First-principles data

[r2SCAN on r2SCAN+rVV10 geometries] low-cristobalite SiO₂ (101) facet terminated by single silanols at 4.9/nm², adsorbed product of the step O-SiMe2(NMe2)* + O3 → O-SiMe(NMe2)(CH2-OOOH)* (earlier: SiMe2(NMe2)2 binds at O-H and loses NMe2 as HNMe2), at a coverage of 0.61/nm² (remark: the product may have lower forms): E_vac(with adsorbate) − E_vac(without adsorbate) = -0.53 eV
[r2SCAN on r2SCAN+rVV10 geometries] bare Si(100), with buckled dimers (p(2×2)), intact adsorbed NMe3, coverage 0.85 per nm²: E_vac(with adsorbate) − E_vac(without adsorbate) = -1.18 eV
[r2SCAN on r2SCAN+rVV10 geometries] surface-fluorinated (-111)-oriented monoclinic HfO₂ (fluorine areal density 18.3 nm⁻²), intact adsorbed SiMe3Cl, at a coverage of 0.76/nm² (remark: the surface is metastable, as it has a lower form; a bond of the surface opens): E_vac(with adsorbate) − E_vac(without adsorbate) = -1.41 eV
[r2SCAN on r2SCAN+rVV10 geometries] Al₂O₃(0001) (α phase, clean surface), intact adsorbed Si2Cl6, at a coverage of 0.73/nm² (remark: at best metastable, as a reacted form is lower): E_vac(with adsorbate) − E_vac(without adsorbate) = -0.61 eV